Calculated properties

When IrCuC4 (Cmmm) is calculated with HISS, the electronic density of states near the Fermi level (within about 0.2 eV) is 0.221 states/eV per atom.
When Ti2FeIr2CuGa2 (P-4m2) ((001) in-plane biaxial strain of -1.5%) is calculated with AM05, the electronic density of states near the Fermi level (within about 0.2 eV) is 0.537 states/eV per atom and the largest single-site spin moment (m_max) is 0.000 μ_B.
We ran DFT (LDA) on Co2PtCu (Pmmm) and found that its electronic density of states near the Fermi level (within about 0.2 eV) is 1.072 states/eV per atom, its average Fermi velocity is 2.676 10⁵ m/s, its DOS spin polarization near EF is -67.10 %, its Hill shear modulus is 110.3 GPa, its Young's modulus (Voigt–Reuss–Hill average) is 288.3 GPa and its largest single-site spin moment (m_max) is 1.626 μ_B.
When Zr4VN5 (R-3m) is calculated with BEEF-vdW, the electronic density of states near the Fermi level (within about 0.2 eV) is 0.490 states/eV per atom.
We ran DFT-r2SCAN on TaTi2 (Fd-3m) and found that its electronic density of states near the Fermi level (within about 0.2 eV) is 1.251 states/eV per atom, its DOS spin polarization near EF is -9.03 % and its largest single-site spin moment (m_max) is 0.763 μ_B.
We ran DFT-r2SCAN on Pd2Rh2Cu (Cmcm) and found that its electronic density of states near the Fermi level (within about 0.2 eV) is 1.525 states/eV per atom.
When BiAuF6 (Fm-3m) is calculated with DFT (LDA), the electronic density of states near the Fermi level (within about 0.2 eV) is 0.441 states/eV per atom.
When Co2MnAl4 (I4mm) is calculated with vdW-DF-cx (remark: not the ground state; doubtful), the electronic density of states near the Fermi level (within about 0.2 eV) is 0.655 states/eV per atom.
We ran DFT (LDA) on Hf4C3O (R-3m) and found that its electronic density of states near the Fermi level (within about 0.2 eV) is 0.285 states/eV per atom.
When TaS2 (P42/mnm) is calculated with TASK, the electronic density of states near the Fermi level (within about 0.2 eV) is 0.432 states/eV per atom.
When Zr2AgAuCd4 (Amm2) (on the lattice of Zr2AgAuZn4) is calculated with DFT-HSE06, the electronic density of states near the Fermi level (within about 0.2 eV) is 0.383 states/eV per atom.
When Ge2CdBi2 (I4/mmm) (constrained to the Sn2CdBi2 lattice) is calculated with vdW-DF3-opt1, the electronic density of states near the Fermi level (within about 0.2 eV) is 0.560 states/eV per atom.
When Ta2NbVC3 (Cm) (constrained to the Ta2HfVC3 lattice) is calculated with DFT-r2SCAN, the electronic density of states near the Fermi level (within about 0.2 eV) is 0.436 states/eV per atom.
We ran DFT-HSE06 on Sc4GeTe3 (Pm-3m) and found that its electronic density of states near the Fermi level (within about 0.2 eV) is 0.293 states/eV per atom.
We ran DFT-r2SCAN on Pb2CaNBi (P4/mmm) and found that its electronic density of states near the Fermi level (within about 0.2 eV) is 0.353 states/eV per atom.
When Hf3MoN3 (R3m) (at p = 3 GPa) is calculated with v2-sregTM, the electronic density of states near the Fermi level (within about 0.2 eV) is 0.708 states/eV per atom.
When ZnTiGa2 (P4/mmm) is calculated with DFT-HSE06, the electronic density of states near the Fermi level (within about 0.2 eV) is 0.215 states/eV per atom, the average Fermi velocity is 8.786 10⁵ m/s, the Hill shear modulus is 75.35 GPa, the Young's modulus (Voigt–Reuss–Hill average) is 185.3 GPa, the second-order elastic constant C11 is 220.3 GPa and the second-order elastic constant C12 is 58.59 GPa.
We ran rSCAN on ZrTiTe4 (P2/m) ([001] axis strained by +2%, remaining dimensions unchanged) and found that its electronic density of states near the Fermi level (within about 0.2 eV) is 0.313 states/eV per atom.
When Mo2Al3 (I4/mmm) is calculated with HISS, the electronic density of states near the Fermi level (within about 0.2 eV) is 0.257 states/eV per atom.
We ran rMS-RPBEl on Pd2CuAl (P4/mmm) (constrained to the Pd2CuIn lattice) and found that its electronic density of states near the Fermi level (within about 0.2 eV) is 0.216 states/eV per atom and its average Fermi velocity is 5.622 10⁵ m/s.
When Sc6Sn2S (P-3m1) is calculated with DFT-HSE06 (remark: doubtful: the average over energy may be far from the value at the Fermi level itself, and can even change the other way), the electronic density of states near the Fermi level (within about 0.2 eV) is 0.572 states/eV per atom.
We ran optB86b-vdW on Au2NiIn (I4/mmm) and found that its electronic density of states near the Fermi level (within about 0.2 eV) is 0.493 states/eV per atom and its average Fermi velocity is 7.755 10⁵ m/s.
We ran DFT-r2SCAN on ScZrCoZn (P4mm) and found that its electronic density of states near the Fermi level (within about 0.2 eV) is 0.608 states/eV per atom, its average Fermi velocity is 3.082 10⁵ m/s, its DOS spin polarization near EF is 1.58 % and its largest single-site spin moment (m_max) is 1.472 μ_B.
When Ru2Hf2C3 (C2/m) (constrained to the Cr2Hf2C3 lattice) is calculated with DFT-r2SCAN, the electronic density of states near the Fermi level (within about 0.2 eV) is 0.491 states/eV per atom.